Calculated properties

With r²SCAN, we obtain for cobalt on Si sites in the B20 CoSi(001) / N-terminated TiN(111) coincidence interface (substituting on the most compressed Si site, one antisite atom per 1.15 nm², matched at 6:15 surface cells, rotated by 0°, TiN strained by 1.5% and -2.4%) (remark: not checked against measurements; an idealized interface, with no sites tried inside the TiN; the host has moments that may be an artifact; the interface was relaxed in a higher electronic state) an impurity segregation energy with respect to a substitutional lattice site in bulk CoSi (negative if bound) of -0.95 eV.